Task: estimate the mBEEF result for Ti$_{2}$CuAl$_{4}$ (space group R$\bar{3}$m) (remark: doubtful: it includes the strain energy of another functional's geometry).
Answer: ΔE$_{f}$ -0.1 eV atom⁻¹